- isolated W adatom on a pseudomorphic Al monolayer on Ru(0001): r2SCAN+rVV10 (remark: functionals disagree on its spin; the added element's arrangement is assumed) distance to the nearest Al atom (at its lowest site) 2.45 Å, height above the clean surface's outermost atom (at its lowest site) 1.82 Å, magnitude of its Hirshfeld spin moment (at its lowest site) 2.03 μB
- homoepitaxial Al adatom on Al(111): r2SCAN+rVV10 distance to the nearest Al atom (at the easiest hop's saddle) 2.61 Å, height above the clean surface's outermost atom (at the easiest hop's saddle) 1.98 Å, magnitude of its Hirshfeld spin moment (at the easiest hop's saddle) 0.00 μB
- single cobalt adatom on Ta(110) whose surface layer is a quarter Al: r2SCAN+rVV10 (remark: the added element's arrangement is assumed) distance to the nearest Al atom (at its lowest site) 2.37 Å, height above the clean surface's outermost atom (at its lowest site) 1.31 Å, Bader charge (at its lowest site) -1.06 e, magnitude of its Hirshfeld spin moment (at its lowest site) 1.55 μB